Compound  Case  Method  Remark  Result
vertical heterostructure of one HfSe₂ monolayer on one polar α-In₂Se₃-type In₂Te₃ monolayer  2×2 on √3×√3 cells, rotated by 30°, the polar layer strained to fit, the polar layer's dipole towards HfSe2, which lies on its fourfold side  r2SCAN+rVV10  not checked against measurements; rough, as the gap is nearly or fully closed  valence band offset (HfSe2's edge minus the polar layer's) -0.908 eV; valence band edge of HfSe2 relative to the vacuum below the polar layer -6.710 eV; conduction band offset (HfSe2's edge minus the polar layer's) -0.983 eV; conduction band edge of HfSe2 relative to the vacuum below the polar layer -5.785 eV
van der Waals bilayer of monolayer GaSe-type InTe on polar monolayer α-In₂Se₃-type Ga₂Se₃  √3×√3 on 2×2 cells, rotated by 30°, the polar layer strained to fit, the polar layer's dipole away from GaSe-type InTe, which lies on its sixfold side  rev-vdW-DF2 with spin-orbit coupling  not checked against measurements  valence band offset (GaSe-type InTe's edge minus the polar layer's) 0.456 eV; valence band edge of GaSe-type InTe relative to the vacuum below the polar layer -4.466 eV